{"compound": "Ce₂N₂Te", "space_group": "P3̄m1, No. 164", "method": "DFT (r2SCAN)", "remark": "without LO-TO splitting", "top optical phonon [cm⁻¹]": 455}
{"compound": "zinc-blende MgSe", "space_group": "F4̄3m, No. 216", "system": "(111) in-plane biaxial strain of +0.75%", "method": "PBEsol+D3(BJ)", "energy relative to the unstrained cell [meV/atom]": 0.629, "mean in-plane stress, positive in tension [GPa]": 0.620}
{"compound": "ordered Ga₀.₅Al₀.₅P₀.₂₅As₀.₇₅", "space_group": "Amm2, No. 38", "method": "PET-OMat-S (machine-learned potential)", "mean lattice thermal conductivity at 300 K [W/(m K)]": 27.10, "mean lattice thermal conductivity at 300 K with a single isotope of each element [W/(m K)]": 27.58}
{"compound": "GaAuZr₂", "space_group": "P4/mmm, No. 123", "method": "PET-OMat-S (machine-learned potential)", "shear modulus (Hill average) [GPa]": 37.72, "Young's modulus (Hill average) [GPa]": 102.0, "elastic constant C11 [GPa]": 129.2, "elastic constant C12 [GPa]": 101.7, "elastic constant C13 [GPa]": 102.8, "elastic constant C33 [GPa]": 173.0}
{"compound": "Al₃NPAs", "space_group": "Imm2, No. 44", "system": "at p = 2.5 GPa", "method": "PET-MAD-S 1.6 (machine-learned potential)", "volume [Å³ per atom]": 16.8}
{"compound": "Sr₃P₂", "space_group": "P3̄m1, No. 164", "method": "PET-OMAD-S (machine-learned potential)", "volume [Å³ per atom]": 29.6}
{"compound": "YAgO2", "space_group": "P2/m", "method": "DFT-PBEsol", "volume [Å³ per atom]": 15.1}
{"compound": "ZnAu₂Ni", "space_group": "P4mm, No. 99", "method": "DFT-PBEsol", "bulk modulus [GPa]": 168}
{"compound": "CaMn2Bi2", "space_group": "I4/mmm", "system": "at 0.5 GPa", "method": "DFT-PBEsol", "net moment [μB per atom]": 0.00}
{"compound": "Ir₂Nb₃Ti₃", "space_group": "R32, No. 155", "method": "DFT (r2SCAN)", "volume [Å³ per atom]": 16.3}
{"compound": "Ba3NF3", "space_group": "Pm-3m", "method": "r2SCAN+D3(BJ)", "calculated band gap [eV]": 0.91}
{"compound": "Lu₆TeS₁₂", "space_group": "R3̄, No. 148", "method": "DFT (r2SCAN)", "volume [Å³ per atom]": 22.7}